{"formula": "rhombohedral Ga₂Ag₃Cu₃Ca₄", "sg": "R3̄m", "case": "2:2 superlattice", "xc": "PET-OMat-S (machine-learned potential)", "volume [Å³/atom]": 20.3}
{"formula": "monoclinic GaHg₃Sr₂Ba₂", "sg": "Pm", "case": "2:2 superlattice", "xc": "r2SCAN meta-GGA", "D_calc [g cm⁻³]": 6.714, "nearest-neighbor distance averaged over all atoms [Å]": 3.313, "cell parameter a [Å]": 8.510, "lattice parameter b [Å]": 5.201, "length of lattice vector c [Å]": 12.53, "conventional-cell β [degrees]": 90.83}